Simulation summary

Within DFT (r2SCAN), Nb4RhS8 in P6_3/mmc is found to have a maximum ρλ over the transport axes of 57.5 ×10⁻¹⁶ Ω m².